Calculated properties

Within r2SCAN meta-GGA, Ti3Au4 [I4/mmm] is found to have a log moment slope with log volume of 2.34 and a hydrostatic bulk modulus of 159 GPa.
cubic V₆CoIr [#200] was studied in r2SCAN meta-GGA, where its log moment slope with log volume equals 9.70 and its hydrostatic bulk modulus equals 232 GPa.
monoclinic Cr₃CoP₄ [#6] was studied in r2SCAN meta-GGA, where its log moment slope with log volume equals 1.80 and its hydrostatic bulk modulus equals 95.2 GPa.
orthorhombic Ti₅Rh₆Sn [#71] was studied in r2SCAN meta-GGA, where its log moment slope with log volume equals 0.88 and its hydrostatic bulk modulus equals 202 GPa.
Within r2SCAN meta-GGA, orthorhombic Mg₂Zr₄Ti [#65] is found to have a log moment slope with log volume of 7.28 and a hydrostatic bulk modulus of 57.3 GPa.
monoclinic Cr₃CoAs₄ [#10] was studied in r2SCAN meta-GGA, where its log moment slope with log volume equals 1.03 and its hydrostatic bulk modulus equals 110 GPa.
tetragonal TmCo₂Ge₂ [#139] was studied in r2SCAN meta-GGA (remark: 4f moments left out), where its log moment slope with log volume equals 8.78 and its hydrostatic bulk modulus equals 116 GPa.
rhombohedral BaSr₁₂Ca₆ [#148] was studied in r2SCAN meta-GGA, where its log moment slope with log volume equals 1.85 and its hydrostatic bulk modulus equals 12.9 GPa.
Within r2SCAN meta-GGA, rhombohedral La₃Ni₈Sn [#160] is found to have a log moment slope with log volume of 4.55 and a hydrostatic bulk modulus of 114 GPa.
hexagonal Ca₆PtP₂ [#189] was studied in r²SCAN+rVV10, where its log moment slope with log volume equals 0.92 and its hydrostatic bulk modulus equals 50.1 GPa.
monoclinic MnPd₃Au [#15] was studied in r2SCAN meta-GGA, where its log moment slope with log volume equals 0.28 and its hydrostatic bulk modulus equals 159 GPa.
Within r2SCAN meta-GGA, cubic Fe₂NiGa [#216] is found to have a log moment slope with log volume of 0.72 and a hydrostatic bulk modulus of 175 GPa.
orthorhombic Fe₅Ir [#65] was studied in r2SCAN meta-GGA, where its log moment slope with log volume equals 0.56 and its hydrostatic bulk modulus equals 198 GPa.
Within r²SCAN+rVV10, cubic YbPtBi [#216] is found to have a log moment slope with log volume of -0.78 and a hydrostatic bulk modulus of 88.9 GPa.
orthorhombic GaCrTe₃ [#62] was studied in r²SCAN+rVV10, where its log moment slope with log volume equals 0.36 and its hydrostatic bulk modulus equals 27.5 GPa.
Within r2SCAN meta-GGA, hexagonal Sc₅MgAl₃ [#193] is found to have a log moment slope with log volume of 0.57 and a hydrostatic bulk modulus of 70.6 GPa.
tetragonal Mg₅Ni₄Cu [#123] was studied in r2SCAN meta-GGA, where its log moment slope with log volume equals 6.44 and its hydrostatic bulk modulus equals 91.4 GPa.
MnRu2Ir5 [I4/mmm] was studied in r2SCAN meta-GGA, where its log moment slope with log volume equals 1.39 and its hydrostatic bulk modulus equals 316 GPa.
Within r2SCAN meta-GGA, tetragonal Ca₂NiAuN [#123] is found to have a log moment slope with log volume of 0.76 and a hydrostatic bulk modulus of 80.5 GPa.
Within r2SCAN meta-GGA, orthorhombic CuMnIrS₄ [#74] is found to have a log moment slope with log volume of 1.40 and a hydrostatic bulk modulus of 102 GPa.
hexagonal Zr₃Co₂CuAl₃ [#189] was studied in r2SCAN meta-GGA, where its log moment slope with log volume equals 1.98 and its hydrostatic bulk modulus equals 137 GPa.
Within r2SCAN meta-GGA, tetragonal CoFeRhS₄ [#91] is found to have a log moment slope with log volume of 0.91 and a hydrostatic bulk modulus of 86.2 GPa.
tetragonal Ti₂VPtC [#123] was studied in r2SCAN meta-GGA, where its log moment slope with log volume equals 1.91 and its hydrostatic bulk modulus equals 202 GPa.
Within r²SCAN+U, orthorhombic CaYMn₂O₆ [#26] is found to have a log moment slope with log volume of 0.45 and a hydrostatic bulk modulus of 185 GPa.